Calculated properties

Q: What does HSE06 hybrid DFT give for Sr2Ag (C2/m)?
A: The density of states within about 0.2 eV of the Fermi level is 0.632 states/eV per atom.

Q: What does DFT (PBEsol) give for a neutral Ag-on-Hf antisite (site 1 of 2) in Hf3Pd12Ag (P4/mmm) (32-atom cell, from the pure elements)?
A: The formation energy is 3.8 eV.

Q: What does HSE06 hybrid DFT give for a neutral S vacancy (next to 4 Cd) in Cd4MgS2Se3 (Cm) (30-atom supercell, referenced to the pure elements)?
A: The formation energy is 3.1 eV.

Q: What does vdW-DF2 give for a neutral Al vacancy (site 1 of 5) in Al5P4As (Cm) (50-atom cell) (remark: doubtful: the run may have ended in a false, metastable or unconverged electronic or spin state)?
A: The net spin moment of the cell is 0.997 μB and the largest spin moment on one atom is 0.256 μB.

Q: What does DFT-LDA give for AlAsIn3Sb3 (P3m1)?
A: The density of states within about 0.4 eV of the Fermi level is 0.072 states/eV per atom.

Task: estimate the optB88-vdW result for a neutral Se vacancy (site 2 of 3) in Mo3Se6Te2W (Imm2) (24-atom host supercell).
Answer: calculated gap between filled and empty levels 0.128 eV

Task: estimate the DFT (PBEsol) result for P incorporated on the N sublattice (next to 1 C) in manganese dicyanamide (MnC4N6) (P4_2/mnm) (1 out of 24) (remark: not the ground state).
Answer: calculated widest gap near the Fermi level 1.060 eV and calculated gap between filled and empty levels 1.060 eV

Task: estimate the DFT (PBEsol) result for a (0 0 1) slab of InNi4Sn6 (I-42m) (14.1 Å slab).
Answer: density of states within about 0.2 eV of the Fermi level 0.476 states/eV per atom

Task: estimate the r2SCAN meta-GGA result for a (1 1 0) slab of MoNi2Ti3 (P4/mmm) (4.4 Å slab).
Answer: mean distance to the nearest neighbour 2.404 Å, distance between the film's outermost nuclei 2.219 Å and shortest distance between two atoms 2.341 Å

Task: estimate the DFT (PBEsol) result for Pt4Ni3Ga (I4/mmm).
Answer: bulk modulus 242 GPa

Task: estimate the DFT (PBEsol) result for BrI2La (P2_1/m).
Answer: volume 35 Å³ per atom

Task: estimate the DFT (PBEsol) result for a neutral Mn interstitial in MnSn4 (Fmmm) (30-atom cell, Mn-rich).
Answer: formation energy 0.3 eV

Task: estimate the r2SCAN+rVV10 result for Br incorporated on the Se sublattice (site 1 of 4) in GeSc2Se4 (R3m) (1 out of 16).
Answer: substitution energy -0.1 eV

Task: estimate the DFT (PBEsol) result for a (0 0 1) slab of strontium polonide (SrPo) (Fm-3m) (16.9 Å slab).
Answer: surface energy 0.3 J/m²

Task: estimate the r2SCAN meta-GGA result for the (100) surface of CaMgAg5 (I-4m2) (10.6 Å film).
Answer: work function 4.0 eV

Q: What does MACE-MPA-0 (machine-learned potential) give for Ba2Ge2MgO7 (P-42_1m)?
A: The volume is 17 Å³ per atom.

Q: What does HSE06 hybrid DFT give for the (100) surface of SrMg2PtSi (I4mm) (4.4 Å film) (remark: doubtful: it includes the strain energy of another functional's geometry)?
A: The surface energy is 0.9 J/m².

Q: What does HISS give for a (1 0 0) slab of Au2Pd6Zr (C2/m) (8.4 Å slab)?
A: The density of states within about 0.2 eV of the Fermi level is 0.210 states/eV per atom.

Q: What does HSE06 hybrid DFT give for a (1 0 0) slab of Sc3Se2Si (Immm) (7.6 Å slab)?
A: The work function is 3.5 eV.

Q: What does r2SCAN meta-GGA give for the (10-10) surface of Ti2Pt3Cu3 (R32) (4.0 Å film)?
A: The density of states within about 0.2 eV of the Fermi level is 0.671 states/eV per atom.

Task: estimate the DFT (PBEsol) result for BeHg3STe3 (R3m).
Answer: density 7.469 g/cm³, mean distance to the nearest neighbour 2.438 Å, lattice constant a 8.665 Å, lattice constant c 10.52 Å, mean distance from Te to its nearest neighbour 2.486 Å and mean distance from S to its nearest neighbour 2.071 Å

Q: What does r2SCAN-L give for a neutral Se vacancy (next to 6 Sc) in SbScSeTe2 (C2/m) (30-atom supercell, referenced to the pure elements) (remark: doubtful: it includes the strain energy of another functional's geometry)?
A: The formation energy is 4.3 eV.

Q: What does rVV10 give for a freestanding sheet of Ag2I6Tc (R-3) (1-layer slab)?
A: The density of states within about 0.2 eV of the Fermi level is 1.406 states/eV per atom.

Task: estimate the PBEsol+D3(BJ) result for Cl incorporated on the Se sublattice (site 2 of 2) in Cd2Mg2Se3Te (C2) (1 out of 12) (remark: doubtful: it includes the strain energy of another functional's geometry).
Answer: substitution energy 0.5 eV

Task: estimate the HSE06+D3(BJ) result for I incorporated on the Te sublattice (site 4 of 5) in HfSeTe (Cm) (1 out of 10).
Answer: density of states within about 0.4 eV of the Fermi level 0.197 states/eV per atom

Q: What does HSE06 hybrid DFT give for Sn substituting for Bi in Li2YBiTe4 (P2/m) (1 in 4)?
A: The calculated widest gap near the Fermi level is 1.150 eV and the calculated gap between filled and empty levels is 0.000 eV.

Task: estimate the HSE06+D3(BJ) result for a freestanding sheet of Se8SnTaZr2 (Pm) (1-layer slab).
Answer: work function 5.4 eV

Q: What does SG4 give for a (10-10) thin film of GaYZn2 (ca. 7 Å thick, in the ordered crystal's own setting, outermost Y sites occupied by La)?
A: The work function is 2.7 eV.

Q: What does HISS give for a (1 0 0) slab of N3Sc2Y (Pmmn) (8.1 Å slab)?
A: The ionization potential is 3.4 eV.

Q: What does r2SCAN meta-GGA give for neutral antisite In on the Ga sublattice (site 3 of 5) in ordered In0.125Ga0.875Sb (Pmm2) (32-atom supercell, referenced to the pure elements) (remark: doubtful: it includes the strain energy of another functional's geometry)?
A: The formation energy is 0.1 eV.

Q: What does DFT (PBEsol) give for a (10-10) slab of B6HfSc2 (P6/mmm) (4.7 Å slab)?
A: The surface energy is 3.3 J/m².

Q: What does HISS give for neutral antisite Zr on the Bi sublattice in BiHfZr (I4mm) (27-atom host supercell)?
A: The density of states within about 0.4 eV of the Fermi level is 0.578 states/eV per atom.